DFT results

r2SCAN+rVV10 run on CsAgTe (11-20) surface (space group R-3, No. 148) (remark: perhaps lowered by a distortion) finished: γ_surf = 0.29 J/m2
r2SCAN+rVV10 run on Si2BP (space group I-42d, No. 122) finished: ρ = 2.69 g/cm^3, signed distance to the hull of all other phases (positive above) = 34 meV/atom, atomisation energy per atom = 5.08 eV per atom